Simulation summary

1. phosphorus–nickel neutral-atom pair in isolation, ΔE = E_pair − ΣE_atom, lowest electronic state identified: scalar-relativistic MP2 (remark: not checked against measurements; less sure, as one determinant describes the pair poorly) interaction energy (1.5 Å apart) 1.511 eV
2. an isolated pair of neutral In and Hf atoms, lowest electronic state found, relative to the separate atoms: scalar-relativistic Hartree-Fock (remark: not checked against measurements; lacks spin-orbit coupling, which matters here) interaction energy (1.8 Å apart) 12.68 eV, interaction energy (2 Å apart) 5.966 eV, interaction energy (2.2 Å apart) 2.514 eV, interaction energy (2.4 Å apart) 0.797 eV, interaction energy (2.6 Å apart) -0.090 eV
3. an isolated pair of neutral As and Tl atoms, lowest electronic state found, relative to the separate atoms: scalar-relativistic r2SCAN (remark: not checked against measurements; lacks spin-orbit coupling, which matters here) interaction energy (1.8 Å apart) 4.938 eV, interaction energy (2 Å apart) 1.182 eV, interaction energy (2.2 Å apart) -0.700 eV, interaction energy (2.4 Å apart) -1.410 eV
4. an isolated pair of neutral K and Os atoms, lowest electronic state found, relative to the separate atoms: scalar-relativistic MP2 (remark: not checked against measurements) interaction energy (0.5 Å apart) 1932.7 eV, interaction energy (0.6 Å apart) 1071.1 eV, interaction energy (0.7 Å apart) 627.0 eV, interaction energy (0.8 Å apart) 372.1 eV, interaction energy (0.9 Å apart) 224.9 eV
5. lithium–technetium neutral-atom pair in isolation, ΔE = E_pair − ΣE_atom, lowest electronic state identified: scalar-relativistic ωB97M-V (remark: not checked against measurements) interaction energy (0.8 Å apart) 63.17 eV, interaction energy (0.9 Å apart) 39.09 eV, interaction energy (1 Å apart) 24.09 eV, interaction energy (1.1 Å apart) 14.87 eV, interaction energy (1.2 Å apart) 9.299 eV, interaction energy (1.3 Å apart) 5.988 eV
6. scandium–indium neutral-atom pair in isolation, ΔE = E_pair − ΣE_atom, lowest electronic state identified: scalar-relativistic r2SCAN (remark: not checked against measurements) interaction energy (0.3 Å apart) 6930.7 eV, interaction energy (0.35 Å apart) 4667.9 eV, interaction energy (0.4 Å apart) 3273.2 eV, interaction energy (0.45 Å apart) 2369.2 eV, interaction energy (0.5 Å apart) 1764.5 eV, interaction energy (0.6 Å apart) 1014.5 eV
7. fluorine–tellurium neutral-atom pair in isolation, ΔE = E_pair − ΣE_atom, lowest electronic state identified: scalar-relativistic CCSD(T) (remark: not checked against measurements) interaction energy (1.8 Å apart) -3.359 eV
8. niobium–palladium neutral-atom pair in isolation, ΔE = E_pair − ΣE_atom, lowest electronic state identified: scalar-relativistic r2SCAN (remark: not checked against measurements) interaction energy (0.7 Å apart) 921.5 eV, interaction energy (0.8 Å apart) 541.1 eV, interaction energy (0.9 Å apart) 318.3 eV, interaction energy (1 Å apart) 191.1 eV, interaction energy (1.1 Å apart) 116.8 eV, interaction energy (1.2 Å apart) 71.59 eV
9. chlorine–potassium neutral-atom pair in isolation, ΔE = E_pair − ΣE_atom, lowest electronic state identified: scalar-relativistic r2SCAN (remark: not checked against measurements) interaction energy (0.15 Å apart) 11261.2 eV, interaction energy (0.2 Å apart) 6467.0 eV, interaction energy (0.25 Å apart) 4124.3 eV, interaction energy (0.3 Å apart) 2841.3 eV, interaction energy (0.35 Å apart) 1960.1 eV, interaction energy (0.4 Å apart) 1390.0 eV
10. an isolated pair of neutral Ru and Hg atoms, lowest electronic state found, relative to the separate atoms: scalar-relativistic MP2 (remark: not checked against measurements) interaction energy (1.5 Å apart) 33.05 eV, interaction energy (1.6 Å apart) 21.82 eV, interaction energy (1.8 Å apart) 9.151 eV, interaction energy (2 Å apart) 3.301 eV, interaction energy (2.2 Å apart) 0.945 eV, interaction energy (2.4 Å apart) 0.166 eV
11. nickel–cesium neutral-atom pair in isolation, ΔE = E_pair − ΣE_atom, lowest electronic state identified: scalar-relativistic ωB97M-V (remark: not checked against measurements) interaction energy (0.3 Å apart) 9306.1 eV, interaction energy (0.35 Å apart) 6251.7 eV, interaction energy (0.4 Å apart) 4391.4 eV, interaction energy (0.45 Å apart) 3108.1 eV, interaction energy (0.5 Å apart) 2216.8 eV, interaction energy (0.6 Å apart) 1209.6 eV
12. silver–tungsten neutral-atom pair in isolation, ΔE = E_pair − ΣE_atom, lowest electronic state identified: scalar-relativistic ωB97M-V (remark: not checked against measurements) interaction energy (0.9 Å apart) 408.5 eV, interaction energy (1 Å apart) 249.8 eV
13. an isolated pair of neutral Mn and Ta atoms, lowest electronic state found, relative to the separate atoms: scalar-relativistic CCSD(T) (remark: not checked against measurements) interaction energy (0.9 Å apart) 206.1 eV
14. yttrium–niobium neutral-atom pair in isolation, ΔE = E_pair − ΣE_atom, lowest electronic state identified: scalar-relativistic MP2 (remark: not checked against measurements; far from CCSD(T), as second order isn't enough) interaction energy (1.6 Å apart) 8.872 eV
15. antimony–lutetium neutral-atom pair in isolation, ΔE = E_pair − ΣE_atom, lowest electronic state identified: scalar-relativistic MP2 (remark: not checked against measurements) interaction energy (1.1 Å apart) 179.4 eV, interaction energy (1.2 Å apart) 118.9 eV, interaction energy (1.3 Å apart) 78.75 eV, interaction energy (1.4 Å apart) 51.81 eV, interaction energy (1.5 Å apart) 33.98 eV, interaction energy (1.6 Å apart) 22.14 eV
16. rhodium–tellurium neutral-atom pair in isolation, ΔE = E_pair − ΣE_atom, lowest electronic state identified: scalar-relativistic Hartree-Fock (remark: not checked against measurements) interaction energy (0.8 Å apart) 660.4 eV, interaction energy (0.9 Å apart) 417.3 eV, interaction energy (1 Å apart) 270.1 eV, interaction energy (1.1 Å apart) 177.1 eV, interaction energy (1.2 Å apart) 115.7 eV, interaction energy (1.3 Å apart) 74.90 eV